Computed values

Within r2SCAN, Si diffusion along the Σ7 (321)[-111] symmetric tilt grain boundary in bcc Mo (remark: this method missed its lab check) is found to have a migration barrier of the pair of substitutional Si and a vacancy on Mo sites (along [-111]) of 1.77 eV, a migration barrier of the pair of substitutional Si and a vacancy on Mo sites (along [1-45]) of 2.70 eV, a migration barrier of the Si interstitial or interstitialcy (along [-111]) of 0.34 eV and a migration barrier of the Si interstitial or interstitialcy (along [1-45]) of 3.14 eV.
Within RPBE, Si diffusion along the coincidence-site-lattice interface between Mo(110) and β-Si3N4(0001) (15:2 heterointerface supercell, azimuthal angle 19.5°, misfit strain of 3.6% and 1.5% accommodated in Si3N4) (remark: the same calculation in r2SCAN missed its lab check; an idealized interface) is found to have a migration barrier of the pair of substitutional Si and a vacancy on Mo sites (along [-111]) of 2.79 eV, a migration barrier of the pair of substitutional Si and a vacancy on Mo sites (along [1-12]) of 2.79 eV, a migration barrier of the Si interstitial or interstitialcy (along [-111]) of 3.21 eV and a migration barrier of the Si interstitial or interstitialcy (along [1-12]) of 3.28 eV.